First-principles data

monoclinic Ba5YO6 (C2/m, no. 12) by DFT-r2SCAN → elastic constant (C46) 0.6 GPa
tetragonal Na2InAlS4 (I-4, no. 82) by r²SCAN+rVV10 → electron density of states mass 0.34 m_e, effective density of conduction states at 300 K 4.9e+18 per cm³, distance to the next conduction band 1.20 eV, hole mass 1.1 m_e, hole density of states mass 1.1 m_e, effective density of valence states at 300 K 3e+19 per cm³
monoclinic Nb2RuTe4 (C2/m, no. 12) by DFT-r2SCAN → absorption of a small sphere in water (400 to 700 nm) 11 μm²/μm³, absorption of a small sphere in water (700 to 1350 nm) 5.4 μm²/μm³
Mn2C (P-31m) by DFT-r2SCAN → magnetisation 1.97 T, spin polarisation at Fermi level -39 %
tetragonal Co2RhGa3 (P4/mmm, no. 123) by DFT-r2SCAN → volume 12.3 Å³/atom
SrRu2Sn2B (P4/mmm) by DFT-r2SCAN → quadrupole coupling size (B) 1.95 MHz, highest NQR line (B) 0.977 MHz
monoclinic Sr3Pd4Al7 (C2/m, no. 12) by DFT-r2SCAN → shear modulus 38.9 GPa, Young's modulus 96.4 GPa, Poisson ratio 0.24, density 4.91 g/cm³, hydrostatic bulk modulus 57.8 GPa, universal anisotropy index 0.55
NiAu2(NH3)2(CN)4 (C2/c) by r²SCAN+rVV10 → mean electron effective mass 0.49 m_e